Simulation summary

Formula; Symmetry; System; Functional; Result; measured
Ti2CuSn4; P4/mbm; -; r2SCAN; "largest atomic moment 0.92 μB; magnetisation 0.00 T; size of the spin polarisation at Fermi level 0.00 %; lead of parallel spins over the best other order -38 meV per magnetic atom"; -
Ag2MgGeTe4; I-4; -; r2SCAN; bulk modulus 42 GPa; -
CuMoO4; C2/m; -; r²SCAN+U; energy of formation -1.53 eV per atom; CuMoO4 (P-1): formation enthalpy = -225 kcal/mol (298 K)
Nb4NiGe; I422; -; r2SCAN; energy of formation -0.34 eV per atom; -
Y3C12P2; R-3m; spin-orbit: if heavy; r2SCAN; resistivity at 300 K of a square wire 8 nm wide in r2SCAN, with any correction for spin-orbit coupling 28.9 μΩ cm; -
AgScTe2; R3m; temperature: 300; r2SCAN; lattice thermal conductivity along c at 300 K by the Boltzmann equation in r2SCAN 1.00 W/(m K); -
TaTcSi; P-62m; spin-orbit: if heavy; Eliashberg theory (on r²SCAN's linear response, with PBEsol's spin-orbit correction); "coherence length without defects in r2SCAN, with any correction for spin-orbit coupling 8 nm; spread of the superconducting gap over the Fermi surface in r2SCAN, with any correction for spin-orbit coupling 35 %; product of λ and the phonons' mean square energy in r2SCAN, with any correction for spin-orbit coupling 524 meV²"; -
LiAl4O5(OH)3; Cm; -; r2SCAN; energy of formation -2.59 eV per atom; -